Simulation summary

MnCo7 (Fm-3m), +2% biaxial strain in the (001) plane, other dimensions held
functional: DFT-PBEsol
remark: doubtful
energy relative to the unstrained cell: 11.19 meV/atom

FePt6Ni (P4/mmm, No. 123), (001) plane strained biaxially by +1.5%
functional: EAM (force field)
energy relative to the unstrained cell: 4.683 meV/atom
mean in-plane stress, positive in tension: 3.514 GPa